{"compound": "CaRu2S5O", "space_group": "Cm", "method": "PBEsol+DMFT", "long-time d-shell moment in the paramagnet (maximum over sites) [μ_B]": 0.142, "highest instantaneous on-site magnetic moment of the d electrons [μ_B]": 1.425, "m*/m_band": 1.153}
{"compound": "MgCoGa", "space_group": "I4mm", "system": "on the lattice of MgRuGa", "method": "PBEsol+DMFT", "long-time d-shell moment in the paramagnet (maximum over sites) [μ_B]": 0.485, "highest instantaneous on-site magnetic moment of the d electrons [μ_B]": 1.415, "m*/m_band": 1.903}
{"compound": "NbAsS", "space_group": "Immm", "system": "uniaxial [001] strain of -3%", "method": "PBEsol+DMFT", "long-time d-shell moment in the paramagnet (maximum over sites) [μ_B]": 0.198, "highest instantaneous on-site magnetic moment of the d electrons [μ_B]": 1.684, "m*/m_band": 1.134}
{"compound": "Hf2Ni", "space_group": "I4/mcm", "method": "PBEsol+DMFT", "long-time d-shell moment in the paramagnet (maximum over sites) [μ_B]": 0.034, "highest instantaneous on-site magnetic moment of the d electrons [μ_B]": 1.043, "m*/m_band": 1.043}
{"compound": "HfZrNbN2", "space_group": "R3m", "method": "PBEsol+DMFT", "long-time d-shell moment in the paramagnet (maximum over sites) [μ_B]": 0.060, "highest instantaneous on-site magnetic moment of the d electrons [μ_B]": 1.682, "m*/m_band": 1.049}
{"compound": "SrRuSi3", "space_group": "I4mm", "method": "PBEsol+DMFT", "long-time d-shell moment in the paramagnet (maximum over sites) [μ_B]": 0.077, "highest instantaneous on-site magnetic moment of the d electrons [μ_B]": 1.386, "m*/m_band": 1.054}
{"compound": "CrMo2Fe6Si3", "space_group": "Immm", "method": "PBEsol+DMFT", "long-time d-shell moment in the paramagnet (maximum over sites) [μ_B]": 1.935, "highest instantaneous on-site magnetic moment of the d electrons [μ_B]": 2.613}
{"compound": "ZrMo2Se8", "space_group": "P-3m1", "method": "PBEsol+DMFT", "long-time d-shell moment in the paramagnet (maximum over sites) [μ_B]": 0.000, "highest instantaneous on-site magnetic moment of the d electrons [μ_B]": 1.756}